## rhombohedral HgAlSbSe (R3m)
PET-OMat-S (machine-learned potential) results
C44: 19.49 GPa
Poisson's ratio (Voigt–Reuss–Hill average): 0.291
polycrystalline P-wave velocity: 3.436 km s⁻¹
aggregate shear-wave velocity V$_S$: 1.867 km s⁻¹
Θ$_D$ (elastic): 198.7 K